pyrochlore Ge2O7Y2(111) surface (Fd-3m, No. 227) was studied in r2SCAN (remark: may be polar), where its surface energy equals 1.76 J/m².

Ba2BiSb2 (Immm, No. 71) was studied in r2SCAN+rVV10, where its shear modulus equals 19 GPa and its Young's modulus equals 50 GPa.

Within r2SCAN+rVV10, Ca2N4SnZr (R-3m, No. 166) is found to have a bulk modulus of 170 GPa.

Within r2SCAN, TaSi2N4 (P63/mmc) is found to have a formation energy of -1.18 eV per atom.

Within r2SCAN, Ba3Hf2NaNb2O12 (P-4m2, No. 115) is found to have a bulk modulus of 180 GPa.

GaGe2SbTe6 (P312, No. 149) was studied in strained cells' stresses (r2SCAN+rVV10), where its longitudinal modulus, as AMSET was given it equals 45 GPa.

Within HSE06, B2C8Sr (Pnna, No. 52) is found to have a volume of 12.8 Å³ per atom.

Within phonons alone in r2SCAN, at 300 K, Y2GaSi2 (Immm) (spin-orbit: if heavy) is found to have a phonon-limited resistivity at 300 K in r2SCAN, with any correction for spin-orbit coupling of 27.34 μΩ cm and a mean free path of electrons at 300 K in r2SCAN, with any correction for spin-orbit coupling of 6.3 nm.

Within r2SCAN+rVV10, B4BeNa(131) surface (Cmcm, No. 63) is found to have a surface energy of 1.06 J/m².

H4LaNi (Cmcm, No. 63) was studied in r2SCAN, where its volume equals 9.5 Å³ per atom.

AlGaSb2 (I-42d, No. 122) was studied in r2SCAN, where its formation energy equals -0.25 eV per atom.

Ag2MgSnTe4 (I-42m) was studied in HSE06, where its theoretical least direct gap equals 0.82 eV.

Within r2SCAN, AlB3CaO7 (P3m1, No. 156) is found to have a net magnetic moment of 0.00 μB per atom.

Al2CsF9Mg (C2/c, No. 15) was studied in r2SCAN, where its density equals 3.86 g/cm³ and its cohesive energy equals 5.14 eV/atom.

Within r2SCAN+U, Na4NiO3 (Cc, No. 9) is found to have a density of 2.84 g/cm³ and an energy above competing phases of 72 meV/atom.

Within r2SCAN, B2Be2O5 (Cmc21, No. 36) is found to have a bulk modulus of 176 GPa.

Within r2SCAN, Ca2O12Sc2TiY2Zr (Pc, No. 7) is found to have a shear modulus of 92 GPa and a Young's modulus of 235 GPa.

Within r2SCAN, Ca2N2Sc (P-3m1, No. 164) (spin-orbit: if heavy) is found to have a phonon-limited resistivity at 300 K along the best direction in r2SCAN, with any correction for spin-orbit coupling of 4.13 μΩ cm, a ratio of the highest to the lowest resistivity by direction in r2SCAN, with any correction for spin-orbit coupling of 102.83, a phonon-limited resistivity at 77 K by Ziman's formula in r2SCAN, with any correction for spin-orbit coupling of 0.44 μΩ cm, a rise of the phonon-limited resistivity with temperature at 300 K in r2SCAN, with any correction for spin-orbit coupling of 0.435 % per K, a Drude lifetime of the electrons at 300 K in r2SCAN, with any correction for spin-orbit coupling of 122.4 fs and a plasma energy in r2SCAN, with any correction for spin-orbit coupling of 2.55 eV.

SSeZn2 (P-4m2, No. 115) was studied in r2SCAN, where its theoretical least direct gap equals 2.16 eV.

Within r2SCAN, Ir2LaOs2Si4Sr (P4mm, No. 99) is found to have a formation energy of -0.77 eV per atom.

Li2Mg2S3 (P63/mmc, No. 194) was studied in HSE06+D3, where its theoretical band gap equals 4.57 eV.

Within r2SCAN, Cs2Co3NbS4 (C222) (wavelength: 633, thickness: 10) is found to have a least plasma energy over polarisations of 0.00 eV, a ratio of the second-greatest to the greatest of the three principal plasma energies of 0.99, a reflectance at 633 nm of 33 %, a plasmonic quality −ε1/ε2 at 633 nm of 0.00, a lightness L* of 63 and a redness a* of 2.

Within r2SCAN+rVV10, F8H14Mg11N2O20Zn (P1, No. 1) is found to have a formation energy of -2.13 eV per atom.

HfTe3 (P21/m, No. 11) (start: r²SCAN) was studied in G0W0@r2SCAN, where its lifetime of electrons at 2 eV by G0W0 equals 16.3 fs, its inelastic mean free path of electrons at 2 eV by G0W0 equals 6.1 nm, its lifetime of holes at 2 eV by G0W0 equals 7.3 fs, its inelastic mean free path of holes at 2 eV by G0W0 equals 2.7 nm and its inelastic mean free path of electrons at 5 eV by G0W0 equals 1.1 nm.